Relaxed structures from a DFT study of N on Si's site near the interface of SiO2 on Si(001)

They can include metastable forms and reference structures, such as a clean host or a free molecule. Learned potentials proposed many of the starting structures, and made any amorphous part.

A periodic cell (H6NO86Si165, charge -1), relaxed in r2SCAN:
258
Lattice="12.1738 0 0 0 12.1738 0 -0.3008 0.1299 29.8115" pbc="T T T"
O 6.102 6.021 0.023
Si 9.376 11.249 0.148
O 3.804 1.438 0.238
Si 2.489 9.083 0.313
Si 4.582 5.574 0.53
O 10.393 10.065 0.544
Si 2.237 1.02 0.572
Si 7.104 10.586 0.642
Si 5.288 1.965 0.738
Si 7.533 6.614 0.697
Si 11.954 7.707 0.758
O 9.865 0.333 1.018
Si 9.621 3.395 0.983
Si 12.057 4.388 1.22
Si 3.427 7.301 1.569
Si 2.31 11.033 1.702
Si 6.101 0.104 1.946
Si 7.134 8.581 1.92
Si 1.104 2.533 2.014
Si 10.88 9.366 1.965
Si 4.796 3.812 2.074
Si 8.408 4.994 2.126
Si 1.229 6.305 2.076
Si 9.685 1.428 2.228
Si 10.402 5.527 3.247
Si 5.176 7.981 3.157
Si 0.554 10.236 3.192
Si 4.136 11.634 3.168
Si 2.857 3.331 3.343
Si 8.989 9.027 3.346
Si 7.813 0.697 3.437
Si 6.606 4.31 3.438
Si 11.607 1.714 3.473
N 1.359 6.602 3.86
Si 3.494 1.336 4.575
Si 5.895 6.206 4.633
Si 1.092 8.231 4.575
Si 4.674 9.793 4.591
Si 10.839 3.652 4.664
Si 2.109 5.191 4.689
Si 9.63 7.225 4.708
Si 8.412 10.933 4.657
Si -0.039 11.993 4.718
Si 7.164 2.482 4.79
Si 1.748 0.6 6.011
Si 5.291 1.846 6.028
Si 4.065 5.587 5.993
Si 7.746 6.728 6.024
Si 11.428 7.925 6.038
Si 2.874 9.089 5.95
Si 6.538 10.348 5.978
Si 10.233 11.527 6.037
Si 9.031 3.069 6.062
Si 0.439 4.287 6.063
Si 4.683 3.707 7.334
Si 2.311 10.931 7.348
Si 9.628 1.214 7.374
Si 1.093 2.438 7.364
Si 8.367 4.899 7.392
Si 12.022 6.109 7.418
Si 3.538 7.362 7.417
Si 7.164 8.549 7.389
Si 10.828 9.734 7.421
Si 5.935 12.178 7.358
Si 7.778 0.621 8.712
Si 11.441 1.846 8.736
Si 2.905 3.068 8.729
Si 6.526 4.279 8.723
Si 1.697 6.716 8.749
Si 0.488 10.38 8.745
Si 4.125 11.544 8.728
Si 10.193 5.509 8.763
Si 5.366 7.936 8.781
Si 8.989 9.136 8.771
Si 3.518 1.229 10.072
Si 7.173 2.455 10.078
Si 10.841 3.679 10.104
Si 2.325 4.888 10.108
Si 5.95 6.084 10.134
Si 9.583 7.3 10.143
Si 1.079 8.54 10.093
Si 4.75 9.761 10.122
Si 8.389 10.991 10.097
Si 12.056 12.216 10.106
Si 5.348 1.833 11.43
Si 2.908 9.13 11.441
Si 1.704 0.654 11.472
Si 9.003 3.092 11.453
Si 0.518 4.268 11.468
Si 4.127 5.486 11.515
Si 7.771 6.669 11.519
Si 11.434 7.92 11.459
Si 6.572 10.393 11.469
Si 10.218 11.617 11.45
Si 9.638 1.293 12.813
Si 4.773 3.627 12.841
Si -0.072 6.094 12.811
Si 7.148 8.543 12.795
Si 10.794 9.762 12.77
Si 2.294 10.957 12.765
Si 5.959 12.223 12.828
Si 1.146 2.477 12.888
Si 8.409 4.853 12.921
Si 3.495 7.341 12.853
Si 8.957 9.187 14.123
Si 0.465 10.323 14.093
Si 4.103 11.549 14.131
Si 7.795 0.745 14.16
Si 11.455 1.898 14.212
Si 10.322 5.499 14.193
Si 5.334 7.973 14.172
Si 3.017 3.007 14.281
Si 6.543 4.218 14.281
Si 1.701 6.692 14.251
Si 9.697 7.394 15.443
Si 8.34 11.061 15.431
Si -0.134 12.152 15.426
Si 5.95 6.161 15.497
Si 3.556 1.099 15.627
Si 2.485 4.891 15.6
Si 1.024 8.545 15.564
Si 4.743 9.782 15.555
Si 10.898 3.706 15.653
Si 7.128 2.392 15.754
Si 7.92 6.59 16.659
Si 10.246 11.431 16.726
Si 1.743 0.108 16.816
Si 2.803 9.359 16.828
Si 6.418 10.927 16.774
Si 8.864 3.555 16.911
Si 0.672 4.32 16.93
Si 11.229 8.459 16.897
Si 5.514 1.043 16.986
Si 4.282 5.58 17.03
O 8.263 5.065 17.153
O 10.695 9.95 17.269
O 2.287 10.825 17.336
O 0.4 5.784 17.596
H 4.766 4.36 17.743
H 9.996 0.142 17.896
O 7.832 7.629 17.918
O 1.243 0.773 18.219
O 1.047 3.361 18.204
O 3.053 8.437 18.178
O 6.882 10.175 18.176
O 11.348 7.846 18.41
O 9.203 3.114 18.458
Si 4.138 7.321 18.663
Si 11.716 6.343 18.843
Si 7.027 8.693 18.819
O 10.374 5.467 18.977
O 5.531 8.101 18.971
Si 1.586 2.101 19.057
Si 4.617 1.344 19.191
O 3.2 2.18 19.244
Si 9.669 4.163 19.613
O 4.358 12.021 19.814
O 5.652 2.151 20.148
O 0.426 6.303 20.177
O 3.729 6.755 20.155
O 7.847 8.837 20.202
O 0.801 2.003 20.471
O 10.768 3.431 20.509
O 8.425 4.686 20.474
H 2.179 10.976 20.595
O 6.092 5.769 20.827
O 8.03 1.494 21.064
H 2.415 7.93 21.093
O 8.758 11.168 21.115
Si 3.489 11.413 21.069
O 10.614 0.89 21.161
Si 11.551 2.22 21.205
Si 4.728 6.417 21.411
Si 6.571 2.047 21.476
Si 8.163 9.721 21.523
Si 7.281 4.953 21.558
Si 9.128 0.463 21.658
Si 0.549 6.913 21.666
O 1.722 8.019 21.756
O 4.248 10.176 21.781
O 6.731 3.53 22.103
O 11.326 7.613 22.053
O 3.328 0.423 22.167
O 5.094 7.765 22.208
O 6.775 9.867 22.32
O 4.008 5.326 22.35
O 9.24 9.046 22.498
O 5.87 1.078 22.578
O 0.798 5.653 22.648
Si 5.298 9.309 22.638
O 11.786 2.67 22.74
O 7.772 5.835 22.826
O 3.954 2.751 23.076
Si 4.348 1.195 23.15
O 9.979 4.588 23.234
Si 10.419 8.236 23.222
O 9.017 0.552 23.274
Si 3.908 4.271 23.573
Si 11.006 3.518 23.879
Si 8.968 5.662 23.909
O 9.745 7.06 24.118
Si 1.102 5.289 24.188
O 11.343 9.141 24.203
O 5.122 9.451 24.247
O 2.476 4.469 24.282
O 11.282 0.238 24.465
O 4.26 0.554 24.634
Si 9.834 0.936 24.611
O 5.09 4.527 24.656
O 10.096 2.524 24.766
O -0.074 4.322 24.758
O 1.709 12.086 24.89
O 1.187 6.651 25.034
O 4.928 7.066 25.137
O 8.44 5.13 25.329
Si 5.543 8.513 25.509
Si 0.246 12.187 25.578
Si 3.101 0.163 25.695
O 7.16 8.465 25.736
Si 11.25 9.39 25.815
O 9.053 0.44 25.913
Si 5.011 5.622 25.854
O 9.661 9.482 26.07
O -0.146 10.754 26.26
Si 1.177 7.385 26.475
O 2.323 8.527 26.461
O 0.323 1.329 26.557
O -0.254 8.143 26.619
O 3.378 11.011 26.55
O 2.914 1.399 26.733
O 3.685 5.275 26.684
Si 8.2 9.254 26.714
Si 7.81 5.072 26.817
O 6.321 5.708 26.784
O 4.866 8.986 26.904
O 7.529 10.721 26.919
O 7.526 3.544 27.241
Si 3.364 9.533 27.186
Si 8.333 12.092 27.248
Si 1.561 1.95 27.453
O 1.746 3.575 27.559
O 1.452 6.239 27.605
Si 2.522 5.004 27.768
O 8.803 5.864 27.829
O 7.352 1.04 27.851
O 8.459 8.462 28.098
O 9.406 11.716 28.396
Si 7.36 2.533 28.491
O 3.012 9.596 28.754
O 1.269 1.275 28.894
Si 8.927 7.111 28.908
O 3.291 5.063 29.184
H 6.023 10.518 29.202
O 5.945 2.621 29.301
O 8.635 2.857 29.421
O 10.464 7.242 29.514
H -0.083 4.754 29.589
O 0.652 8.704 29.714

A periodic cell (H6NO86Si165, charge -1), relaxed in r2SCAN:
258
Lattice="12.1738 0 0 0 12.1738 0 -0.3008 0.1299 29.8115" pbc="T T T"
Si 9.38 11.2 0.145
O 3.829 1.351 0.203
O 5.935 6.073 0.154
Si 2.286 0.854 0.544
Si 2.417 8.849 0.501
O 10.438 10.045 0.52
Si 7.117 10.531 0.646
Si 5.315 1.874 0.691
Si 4.457 5.494 0.671
Si 7.43 6.614 0.715
Si 11.774 7.636 0.741
Si 11.982 3.922 0.754
Si 9.622 3.305 0.903
O 9.872 0.287 1.016
Si 2.319 10.927 1.719
Si 6.121 0.051 1.934
Si 1.151 2.385 1.931
Si 0.291 5.842 2.048
Si 3.222 7.04 1.963
Si 7.083 8.563 1.968
Si 10.893 9.399 1.987
Si 4.882 3.683 2.067
Si 8.524 5.016 2.054
Si 9.681 1.398 2.211
N 1.943 5.992 2.767
Si 0.509 10.393 3.235
Si 4.174 11.538 3.16
Si 2.956 3.105 3.288
Si 5.14 7.936 3.259
Si 8.972 9.085 3.346
Si 7.812 0.705 3.428
Si 11.597 1.804 3.445
Si 6.704 4.313 3.396
Si 10.436 5.622 3.376
Si 2.293 5.087 4.313
Si 1.171 8.512 4.543
Si 3.549 1.21 4.564
Si 5.998 6.194 4.632
Si 10.88 3.709 4.672
Si 4.703 9.785 4.654
Si 8.43 10.98 4.674
Si 12.12 12.134 4.715
Si 7.209 2.504 4.777
Si 9.7 7.372 4.766
Si 0.568 4.451 5.887
Si 4.072 5.624 5.863
Si 1.767 0.654 6.014
Si 5.32 1.874 6.002
Si 7.816 6.771 6.034
Si 11.557 8.087 6.008
Si 2.85 9.247 5.995
Si 6.567 10.393 5.997
Si 10.254 11.592 6.044
Si 9.064 3.113 6.061
Si 1.156 2.574 7.268
Si 4.691 3.766 7.27
Si 12.092 6.206 7.326
Si 3.537 7.413 7.321
Si 5.972 0.061 7.366
Si 9.664 1.274 7.379
Si 8.416 4.943 7.392
Si 7.203 8.593 7.393
Si 10.856 9.805 7.433
Si 2.354 11.042 7.412
Si 7.811 0.684 8.714
Si 11.509 1.941 8.679
Si 2.94 3.138 8.699
Si 6.539 4.333 8.682
Si 10.274 5.569 8.707
Si 1.739 6.771 8.708
Si 5.365 7.97 8.726
Si 9.021 9.198 8.774
Si 0.515 10.453 8.758
Si 4.167 11.641 8.759
Si -0.08 0.132 10.085
Si 3.554 1.317 10.08
Si 7.191 2.52 10.062
Si 10.887 3.745 10.075
Si 2.356 4.95 10.083
Si 5.968 6.136 10.102
Si 9.63 7.344 10.109
Si 1.114 8.591 10.071
Si 4.774 9.803 10.091
Si 8.411 11.048 10.097
Si 5.379 1.902 11.436
Si 9.036 3.152 11.423
Si 11.47 7.964 11.437
Si 2.939 9.176 11.425
Si 10.25 11.685 11.429
Si 1.737 0.714 11.465
Si 0.556 4.32 11.452
Si 4.155 5.536 11.499
Si 7.803 6.713 11.48
Si 6.589 10.437 11.453
Si 10.827 9.814 12.741
Si 2.323 11.004 12.75
Si 5.975 0.094 12.817
Si 9.653 1.347 12.796
Si 4.797 3.687 12.845
Si -0.044 6.141 12.797
Si 3.523 7.386 12.841
Si 7.179 8.584 12.77
Si 1.174 2.529 12.881
Si 8.434 4.902 12.9
Si 8.986 9.234 14.098
Si 0.493 10.357 14.074
Si 4.126 11.591 14.127
Si 7.813 0.784 14.153
Si 11.478 1.937 14.192
Si 10.347 5.543 14.176
Si 1.728 6.73 14.242
Si 5.367 8.011 14.156
Si 3.041 3.049 14.283
Si 6.571 4.263 14.277
Si 9.713 7.438 15.425
Si 8.36 11.096 15.424
Si -0.112 12.184 15.402
Si 5.971 6.201 15.491
Si 4.765 9.814 15.545
Si 3.579 1.135 15.632
Si 10.917 3.738 15.63
Si 2.495 4.926 15.601
Si 1.046 8.578 15.555
Si 7.141 2.426 15.753
Si 7.941 6.626 16.65
Si 10.273 11.464 16.71
Si 1.761 0.129 16.8
Si 2.827 9.379 16.824
Si 6.437 10.949 16.775
Si 8.887 3.588 16.889
Si 0.679 4.338 16.929
Si 11.245 8.489 16.886
Si 5.529 1.066 17.009
Si 4.299 5.604 17.019
O 8.3 5.103 17.14
O 10.727 9.986 17.26
O 2.314 10.85 17.325
O 0.374 5.791 17.603
H 4.788 4.379 17.722
H 10.027 0.178 17.879
O 7.843 7.651 17.92
O 1.239 0.784 18.201
O 1.056 3.374 18.201
O 3.069 8.453 18.177
O 6.881 10.183 18.178
O 9.234 3.137 18.431
O 11.344 7.867 18.399
Si 4.141 7.323 18.669
Si 11.706 6.368 18.85
Si 7.024 8.702 18.823
O 10.361 5.504 19.035
O 5.534 8.098 18.987
Si 1.579 2.104 19.051
Si 4.603 1.33 19.224
O 3.19 2.175 19.259
Si 9.667 4.168 19.614
O 4.328 12.006 19.837
O 5.612 2.115 20.227
O 0.443 6.343 20.168
O 3.72 6.73 20.151
O 7.828 8.836 20.217
O 0.783 1.989 20.458
O 10.762 3.427 20.507
O 8.395 4.628 20.469
H 2.15 10.975 20.629
O 6.072 5.728 20.817
O 10.586 0.879 21.144
O 8 1.477 21.113
H 2.422 7.973 21.112
Si 3.476 11.373 21.091
Si 11.533 2.204 21.194
O 8.706 11.151 21.157
Si 4.699 6.347 21.411
Si 6.542 2.018 21.545
Si 7.259 4.918 21.555
Si 8.126 9.695 21.556
Si 9.112 0.445 21.674
Si 0.554 6.938 21.663
O 4.231 10.091 21.734
O 1.731 8.036 21.781
O 11.327 7.637 22.04
O 6.704 3.513 22.146
O 3.353 0.334 22.243
O 5.047 7.68 22.247
O 4.007 5.204 22.321
O 6.737 9.786 22.367
O 9.217 9.025 22.52
O 0.79 5.674 22.645
Si 5.246 9.236 22.645
O 5.871 1.051 22.671
O 11.776 2.647 22.731
O 7.766 5.825 22.798
O 3.913 2.645 23.232
O 9.942 4.53 23.235
Si 10.408 8.216 23.222
O 9.052 0.53 23.291
Si 4.348 1.094 23.261
Si 3.886 4.206 23.596
Si 11.004 3.493 23.877
Si 8.95 5.633 23.888
O 9.756 7.013 24.097
Si 1.087 5.301 24.183
O 11.32 9.109 24.225
O 5.008 9.403 24.249
O 2.457 4.476 24.284
O 11.341 0.195 24.453
Si 9.893 0.896 24.614
O 4.268 0.372 24.719
O -0.091 4.33 24.741
O 5.056 4.503 24.682
O 10.14 2.484 24.792
O 1.176 6.655 25.043
O 1.735 11.897 24.999
O 4.805 7.029 25.169
O 8.393 5.127 25.306
Si 5.442 8.473 25.514
Si 0.249 12.097 25.614
O 7.067 8.439 25.681
Si 11.19 9.329 25.837
Si 3.114 12.193 25.813
O 9.126 0.377 25.914
Si 4.944 5.588 25.882
O 9.594 9.382 26.062
O -0.241 10.701 26.309
Si 1.125 7.332 26.511
O 0.34 1.264 26.557
O 11.86 8.081 26.643
O 2.26 8.483 26.581
O 2.935 1.338 26.742
Si 8.107 9.222 26.661
Si 7.751 5.057 26.785
O 3.66 5.205 26.758
O 6.271 5.707 26.786
O 7.489 10.712 26.841
O 3.313 10.946 26.83
O 4.823 8.925 26.944
O 7.473 3.521 27.182
Si 8.33 12.048 27.209
Si 3.33 9.411 27.363
Si 1.577 1.866 27.467
O 1.755 3.487 27.604
O 1.374 6.143 27.601
O 7.344 1.011 27.769
Si 2.474 4.944 27.819
O 8.722 5.846 27.817
O 8.286 8.453 28.068
Si 7.326 2.493 28.417
O 9.363 11.66 28.386
O 1.291 1.133 28.879
Si 8.754 7.11 28.875
O 3.05 9.239 28.956
H -0.115 4.26 29.143
O 5.92 2.555 29.23
H 6.042 10.486 29.198
O 3.173 5.077 29.268
O 8.593 2.828 29.354
O 10.275 7.275 29.49
O 0.605 8.498 29.799

A periodic cell (H6NO86Si165, net moment 1 μB), relaxed in r2SCAN:
258
Lattice="12.1738 0 0 0 12.1738 0 -0.3008 0.1299 29.8115" pbc="T T T"
O 6.084 6.006 0.049
O 1.009 8.314 0.061
Si 9.385 11.268 0.103
O 3.842 1.397 0.211
Si 2.498 8.986 0.391
Si 2.285 0.948 0.54
O 10.429 10.115 0.519
Si 4.567 5.567 0.586
Si 7.131 10.587 0.616
Si 5.315 1.941 0.719
Si 7.521 6.62 0.675
Si 11.824 7.663 0.78
O 9.853 0.363 0.972
Si 9.642 3.367 0.964
Si 12.022 4.094 0.966
Si 3.705 7.431 1.681
Si 2.334 10.987 1.687
Si 6.126 0.09 1.932
Si 7.229 8.604 1.912
Si 10.907 9.425 1.942
Si 1.152 2.443 1.977
Si 4.816 3.776 2.066
Si 8.44 5.002 2.086
Si 9.691 1.415 2.217
Si 0.082 6.024 2.39
Si 5.353 8.05 3.228
Si 0.575 10.242 3.177
Si 4.162 11.614 3.152
Si 2.879 3.288 3.322
Si 9.043 9.076 3.347
Si 7.82 0.705 3.433
Si 6.634 4.31 3.419
Si 11.618 1.709 3.451
Si 10.238 5.556 3.486
N 1.304 6.513 3.68
Si 1.101 8.172 4.472
Si 3.505 1.307 4.56
Si 2.11 5.162 4.597
Si 5.939 6.201 4.638
Si 4.714 9.821 4.619
Si 10.85 3.614 4.719
Si 8.425 10.957 4.665
Si -0.029 11.996 4.715
Si 7.174 2.487 4.785
Si 9.583 7.334 4.822
Si 4.055 5.59 5.935
Si 2.879 9.045 5.896
Si 1.763 0.589 6.004
Si 5.297 1.845 6.015
Si 11.484 7.926 6.036
Si 6.561 10.371 6.005
Si 10.249 11.531 6.041
Si 9.024 3.051 6.09
Si 0.479 4.287 6.055
Si 7.723 6.736 6.09
Si 4.678 3.713 7.303
Si 2.316 10.9 7.315
Si 9.638 1.204 7.394
Si 1.114 2.43 7.358
Si 8.382 4.893 7.415
Si 12.041 6.099 7.416
Si 3.541 7.346 7.392
Si 7.157 8.568 7.424
Si 10.859 9.735 7.417
Si 5.947 12.194 7.369
Si 7.785 0.622 8.728
Si 11.459 1.847 8.736
Si 2.919 3.066 8.722
Si 6.518 4.277 8.714
Si 1.712 6.709 8.744
Si 0.508 10.38 8.745
Si 4.126 11.53 8.709
Si 10.214 5.503 8.769
Si 5.353 7.934 8.783
Si 9.013 9.132 8.769
Si 3.524 1.218 10.058
Si 7.174 2.458 10.079
Si 10.855 3.674 10.109
Si 2.335 4.882 10.106
Si 5.95 6.081 10.13
Si 9.596 7.296 10.143
Si 1.09 8.535 10.089
Si 4.746 9.759 10.121
Si 8.402 10.985 10.098
Si -0.102 12.215 10.105
Si 5.351 1.822 11.425
Si 2.911 9.127 11.445
Si 10.229 11.615 11.447
Si 1.715 0.652 11.471
Si 9.008 3.092 11.45
Si 0.53 4.264 11.47
Si 4.133 5.48 11.516
Si 7.776 6.664 11.511
Si 11.446 7.916 11.457
Si 6.578 10.383 11.461
Si 9.642 1.289 12.808
Si 4.775 3.618 12.837
Si -0.065 6.09 12.81
Si 7.152 8.535 12.79
Si 10.802 9.758 12.767
Si 2.299 10.954 12.767
Si 5.965 12.213 12.822
Si 1.155 2.472 12.888
Si 8.413 4.85 12.918
Si 3.5 7.335 12.853
Si 8.96 9.183 14.117
Si 0.469 10.318 14.092
Si 4.111 11.541 14.129
Si 7.799 0.738 14.156
Si 11.46 1.893 14.205
Si 10.326 5.497 14.188
Si 5.34 7.966 14.17
Si 3.023 2.999 14.283
Si 6.546 4.209 14.277
Si 1.706 6.686 14.251
Si 9.697 7.391 15.438
Si 8.342 11.055 15.429
Si -0.131 12.147 15.421
Si 5.951 6.151 15.493
Si 3.564 1.09 15.627
Si 10.901 3.7 15.643
Si 2.487 4.883 15.6
Si 1.026 8.538 15.561
Si 4.747 9.773 15.554
Si 7.129 2.382 15.749
Si 7.92 6.582 16.655
Si 10.248 11.428 16.722
Si 1.748 0.098 16.81
Si 2.805 9.347 16.827
Si 6.42 10.918 16.775
Si 8.867 3.546 16.899
Si 0.669 4.314 16.927
Si 11.228 8.454 16.892
Si 5.518 1.037 16.994
Si 4.284 5.568 17.028
O 8.267 5.056 17.139
O 10.701 9.947 17.26
O 2.291 10.815 17.328
O 0.391 5.777 17.589
H 4.771 4.343 17.732
H 9.997 0.141 17.89
O 7.828 7.616 17.915
O 1.243 0.765 18.208
O 1.038 3.352 18.198
O 3.05 8.42 18.173
O 6.881 10.16 18.173
O 9.209 3.102 18.442
O 11.34 7.839 18.403
Si 4.133 7.304 18.665
Si 11.708 6.336 18.838
Si 7.021 8.679 18.818
O 10.367 5.461 18.977
O 5.524 8.087 18.968
Si 1.58 2.092 19.05
Si 4.608 1.34 19.2
O 3.193 2.178 19.237
Si 9.665 4.15 19.603
O 4.343 12.017 19.815
O 5.63 2.145 20.172
O 0.424 6.304 20.168
O 3.72 6.731 20.153
O 7.833 8.821 20.205
O 0.793 1.985 20.46
O 10.764 3.42 20.498
O 8.411 4.659 20.458
H 2.165 10.977 20.605
O 6.084 5.755 20.815
O 10.597 0.875 21.137
O 8.013 1.492 21.066
H 2.421 7.928 21.093
O 8.718 11.16 21.109
Si 3.482 11.399 21.072
Si 11.54 2.201 21.189
Si 4.716 6.385 21.409
Si 6.558 2.042 21.493
Si 7.274 4.941 21.544
Si 8.148 9.706 21.525
Si 9.112 0.452 21.642
Si 0.556 6.905 21.659
O 1.729 8.008 21.759
O 4.248 10.146 21.751
O 6.721 3.528 22.114
O 11.337 7.605 22.063
O 3.338 0.393 22.189
O 5.069 7.73 22.22
O 4.015 5.274 22.343
O 6.767 9.82 22.343
O 9.25 9.048 22.485
O 5.868 1.078 22.608
O 0.809 5.632 22.629
Si 5.277 9.279 22.631
O 11.774 2.648 22.725
O 7.778 5.838 22.798
Si 4.346 1.161 23.187
O 3.926 2.713 23.153
O 9.991 4.595 23.21
Si 10.421 8.236 23.217
O 9.022 0.539 23.259
Si 3.903 4.252 23.593
Si 11.005 3.514 23.857
Si 8.972 5.663 23.879
O 9.739 7.063 24.113
Si 1.094 5.289 24.174
O 11.332 9.147 24.208
O 5.065 9.436 24.238
O 2.484 4.503 24.313
O 11.285 0.245 24.47
Si 9.833 0.941 24.59
O 4.262 0.482 24.661
O 10.085 2.53 24.747
O -0.071 4.306 24.741
O 5.085 4.521 24.676
O 1.704 12.051 24.922
O 1.133 6.664 25.007
O 4.875 7.057 25.161
O 8.434 5.12 25.294
Si 5.493 8.511 25.503
Si 0.236 12.183 25.592
Si 3.095 0.133 25.727
O 7.113 8.477 25.713
Si 11.223 9.394 25.815
O 9.036 0.454 25.887
Si 4.999 5.614 25.87
O 9.629 9.477 26.061
O -0.186 10.76 26.279
O 2.289 8.524 26.442
Si 1.141 7.382 26.452
O 0.326 1.335 26.563
O 11.89 8.149 26.631
O 2.923 1.41 26.721
Si 8.157 9.265 26.681
O 3.321 11.015 26.661
Si 7.805 5.068 26.776
O 3.712 5.245 26.754
O 6.326 5.719 26.776
O 4.831 8.987 26.907
O 7.504 10.738 26.899
O 7.524 3.541 27.212
Si 3.322 9.5 27.213
Si 8.327 12.098 27.217
Si 1.572 1.946 27.451
O 1.761 3.567 27.613
O 1.426 6.225 27.569
Si 2.508 5.016 27.796
O 8.797 5.862 27.793
O 7.364 1.044 27.86
O 8.395 8.472 28.073
O 9.414 11.715 28.353
Si 7.37 2.544 28.468
O 2.962 9.447 28.789
O 1.292 1.233 28.882
Si 8.861 7.114 28.855
H 6.028 10.491 29.197
O 5.968 2.634 29.3
O 3.209 5.164 29.252
O 8.649 2.901 29.393
H -0.012 4.59 29.404
O 10.381 7.252 29.495
